Computed values

AsSeCl [P6₃mc] by LDA -> heat of formation -0.48 eV atom⁻¹
AlAgTe₂O₈ [C2/m] by MACE-MPA-0 (machine-learned potential) -> heat of formation -1.29 eV atom⁻¹
MoW₃S₄O₄ [Pm] by r2SCAN (remark: doubtful: it includes the strain energy of another functional's geometry) -> heat of formation -1.44 eV atom⁻¹
Au₂VNb₂ [I4/mmm] by HSE06 -> heat of formation -0.16 eV atom⁻¹
BiRhZr [F-43m] by PBEsol+SOC -> heat of formation -0.69 eV atom⁻¹
SrCdSbH [P3m1] by LDA -> heat of formation -0.62 eV atom⁻¹
NbZrSi₂ [P2₁/m] by LDA (remark: doubtful: it includes the strain energy of another functional's geometry) -> heat of formation -0.80 eV atom⁻¹
Sn8SSe6Te [Cmmm] by PBEsol -> heat of formation -0.43 eV atom⁻¹
CrMoB₂ [Amm2] by OFR2 -> heat of formation -0.46 eV atom⁻¹
TaVNi6 [Cmmm] by HSE06 -> heat of formation -0.21 eV atom⁻¹
Mo₅ZrGe₂ [P-4m2] by HSE06 -> heat of formation -0.22 eV atom⁻¹
GaInS3 [Cmc21] by optB88-vdW -> heat of formation -0.79 eV atom⁻¹